[r2SCAN+rVV10] bare Ge(100) slab with p(2×2) dimer buckling, surface Ge atom (bonded to 3 Ge, and to Mg of the adsorbate; 0.3 Å below the adsorbate-free surface's top heavy atom) beside intact adsorbed MgCp2, θ = 0.78 nm⁻² (remark: partly dissociated, with a bond stretched by over 18%): shortest Ge–Ge bond = 2.46 Å, max. Ge-Ge bond distance = 2.49 Å, distance from surface Ge to the bonded Mg atom of the adsorbate = 2.57 Å